Computed values

Compound; System; Theory; Remark; Smallest in absolute value of the three ¹⁷⁵Lu principal hyperfine couplings [MHz]; Principal ¹⁷⁵Lu hyperfine value (middle in size) [MHz]; Principal ¹⁷⁵Lu hyperfine value (largest in size) [MHz]
m-HfO2; Lu-on-Hf substitution paired with a Lu-on-Hf substitution, charge -1, spin 1/2, about C1 symmetry, nucleus: Lu with 7 O at 2.16 to 2.29 Å, part of the defect, 2.23 Å from the atom with the most spin; HSE06; "this charge is never the stable one; the isotropic part lacks core polarization"; -32.1; -34.2; -36.5